First-principles data

formula & symmetry & case & theory & result \\
\hline
Rh5VTi6 & No. 65 & (010) facet, 6.4-Å-thick slab & GGA-PBEsol & work function φ 4.5 eV \\
InPt2La2 & No. 127 & - & GGA-PBEsol & density of electronic states g(E) within roughly 0.4 eV on either side of the Fermi level 0.623 states/eV per atom \\